| Compound | System | Method | Remark | Result |
|---|---|---|---|---|
| gaseous Nb(OMe)3 | name: trimethoxoniobium | G0W0@ωB97X-D3(BJ)//ωB97X-D3(BJ) | not checked against measurements | BE of occupied level 1 (levels counted from the highest, degeneracies grouped) 5.7 eV; BE of occupied level 2 (levels counted from the highest, degeneracies grouped) 10.6 eV; BE of occupied level 3 (levels counted from the highest, degeneracies grouped) 11.3 eV; BE of occupied level 4 (levels counted from the highest, degeneracies grouped) 15.3 eV; BE of occupied level 5 (levels counted from the highest, degeneracies grouped) 15.5 eV; BE of occupied level 6 (levels counted from the highest, degeneracies grouped) 15.9 eV |
| gaseous Te(OMe) | name: methoxotellurium | G0W0@ωB97X-D3(BJ)//ωB97X-D3(BJ) | not checked against measurements | BE of occupied level 1 (levels counted from the highest, degeneracies grouped) 8.2 eV; BE of occupied level 2 (levels counted from the highest, degeneracies grouped) 8.6 eV; BE of occupied level 3 (levels counted from the highest, degeneracies grouped) 9.1 eV; BE of occupied level 4 (levels counted from the highest, degeneracies grouped) 11.1 eV; BE of occupied level 5 (levels counted from the highest, degeneracies grouped) 11.8 eV; BE of occupied level 6 (levels counted from the highest, degeneracies grouped) 15.0 eV |
| gaseous ZnMeI | name: iodo(methyl)zinc | G0W0@ωB97X-D3(BJ)//ωB97X-D3(BJ) | - | BE of occupied level 1 (levels counted from the highest, degeneracies grouped) 9.8 eV |
| gaseous As(O)H | name: hydridooxoarsenic | G0W0@ωB97X-D3(BJ)//ωB97X-D3(BJ) | - | BE of occupied level 1 (levels counted from the highest, degeneracies grouped) 10.2 eV; BE of occupied level 2 (levels counted from the highest, degeneracies grouped) 12.4 eV; BE of occupied level 3 (levels counted from the highest, degeneracies grouped) 12.7 eV; BE of occupied level 4 (levels counted from the highest, degeneracies grouped) 14.0 eV; BE of occupied level 5 (levels counted from the highest, degeneracies grouped) 19.4 eV |
| gaseous ReF5 | name: rhenium pentafluoride | G0W0@ωB97X-D3(BJ)//ωB97X-D3(BJ) | not checked against measurements | BE of occupied level 1 (levels counted from the highest, degeneracies grouped) 10.8 eV; BE of occupied level 2 (levels counted from the highest, degeneracies grouped) 14.7 eV; BE of occupied level 3 (levels counted from the highest, degeneracies grouped) 15.1 eV; BE of occupied level 4 (levels counted from the highest, degeneracies grouped) 15.4 eV; BE of occupied level 5 (levels counted from the highest, degeneracies grouped) 17.0 eV; BE of occupied level 6 (levels counted from the highest, degeneracies grouped) 17.3 eV |
| gaseous CrO2(OH)(OtBu) | name: (tert-butoxo)(hydroxo)dioxochromium | G0W0@ωB97X-D3(BJ)//ωB97X-D3(BJ) | not checked against measurements | BE of occupied level 1 (levels counted from the highest, degeneracies grouped) 10.8 eV; BE of occupied level 2 (levels counted from the highest, degeneracies grouped) 11.1 eV; BE of occupied level 3 (levels counted from the highest, degeneracies grouped) 11.6 eV; BE of occupied level 4 (levels counted from the highest, degeneracies grouped) 12.2 eV; BE of occupied level 5 (levels counted from the highest, degeneracies grouped) 12.7 eV; BE of occupied level 6 (levels counted from the highest, degeneracies grouped) 13.0 eV |
| gaseous GeMe2(NH2) | name: amidodimethylgermanium | G0W0@ωB97X-D3(BJ)//ωB97X-D3(BJ) | not checked against measurements | BE of occupied level 1 (levels counted from the highest, degeneracies grouped) 7.2 eV; BE of occupied level 2 (levels counted from the highest, degeneracies grouped) 9.8 eV; BE of occupied level 3 (levels counted from the highest, degeneracies grouped) 10.5 eV; BE of occupied level 4 (levels counted from the highest, degeneracies grouped) 10.6 eV; BE of occupied level 5 (levels counted from the highest, degeneracies grouped) 10.9 eV; BE of occupied level 6 (levels counted from the highest, degeneracies grouped) 11.9 eV |
| gaseous Ir(acac) | name: (acetylacetonato)iridium | G0W0@ωB97X-D3(BJ)//ωB97X-D3(BJ) | not checked against measurements | BE of occupied level 1 (levels counted from the highest, degeneracies grouped) 6.7 eV; BE of occupied level 2 (levels counted from the highest, degeneracies grouped) 7.0 eV; BE of occupied level 3 (levels counted from the highest, degeneracies grouped) 7.1 eV; BE of occupied level 4 (levels counted from the highest, degeneracies grouped) 7.9 eV; BE of occupied level 5 (levels counted from the highest, degeneracies grouped) 9.3 eV; BE of occupied level 6 (levels counted from the highest, degeneracies grouped) 11.5 eV |
| gaseous GaCl2(OH2) | name: aquadichlorogallium | G0W0@ωB97X-D3(BJ)//ωB97X-D3(BJ) | not checked against measurements | BE of occupied level 1 (levels counted from the highest, degeneracies grouped) 8.6 eV; BE of occupied level 2 (levels counted from the highest, degeneracies grouped) 11.3 eV; BE of occupied level 3 (levels counted from the highest, degeneracies grouped) 11.6 eV; BE of occupied level 4 (levels counted from the highest, degeneracies grouped) 11.7 eV; BE of occupied level 5 (levels counted from the highest, degeneracies grouped) 11.8 eV; BE of occupied level 6 (levels counted from the highest, degeneracies grouped) 12.0 eV |
| gaseous Zr(NH2) | name: amidozirconium | G0W0@ωB97X-D3(BJ)//ωB97X-D3(BJ) | not checked against measurements; a ground state's spin is unsure | BE of occupied level 1 (levels counted from the highest, degeneracies grouped) 5.9 eV; BE of occupied level 2 (levels counted from the highest, degeneracies grouped) 6.4 eV; BE of occupied level 3 (levels counted from the highest, degeneracies grouped) 6.9 eV; BE of occupied level 4 (levels counted from the highest, degeneracies grouped) 10.3 eV; BE of occupied level 5 (levels counted from the highest, degeneracies grouped) 13.3 eV; BE of occupied level 6 (levels counted from the highest, degeneracies grouped) 16.6 eV |
| gaseous Ir(CO)4 | name: tetracarbonyliridium | G0W0@ωB97X-D3(BJ)//ωB97X-D3(BJ) | not checked against measurements | BE of occupied level 1 (levels counted from the highest, degeneracies grouped) 7.1 eV; BE of occupied level 2 (levels counted from the highest, degeneracies grouped) 9.3 eV; BE of occupied level 3 (levels counted from the highest, degeneracies grouped) 9.7 eV; BE of occupied level 4 (levels counted from the highest, degeneracies grouped) 9.9 eV; BE of occupied level 5 (levels counted from the highest, degeneracies grouped) 11.4 eV; BE of occupied level 6 (levels counted from the highest, degeneracies grouped) 15.3 eV |
| gaseous V(O)Me | name: methyloxovanadium | G0W0@ωB97X-D3(BJ)//ωB97X-D3(BJ) | not checked against measurements | BE of occupied level 1 (levels counted from the highest, degeneracies grouped) 8.1 eV; BE of occupied level 2 (levels counted from the highest, degeneracies grouped) 8.5 eV; BE of occupied level 3 (levels counted from the highest, degeneracies grouped) 9.4 eV; BE of occupied level 4 (levels counted from the highest, degeneracies grouped) 9.6 eV; BE of occupied level 5 (levels counted from the highest, degeneracies grouped) 11.9 eV; BE of occupied level 6 (levels counted from the highest, degeneracies grouped) 12.0 eV |
| gaseous BH | name: boron monohydride | G0W0@ωB97X-D3(BJ)//ωB97X-D3(BJ) | - | BE of occupied level 1 (levels counted from the highest, degeneracies grouped) 9.7 eV; BE of occupied level 2 (levels counted from the highest, degeneracies grouped) 17.3 eV |